DFT results

Calculations on Pb2O3(100) (space group P21/c, #14) with r2SCAN meta-GGA yield an ionization potential (IP) of 5.66 eV.

With r2SCAN meta-GGA, we obtain for the (010) surface of NaNpO4 (space group Cmmm) an ionization potential (IP) of 7.04 eV.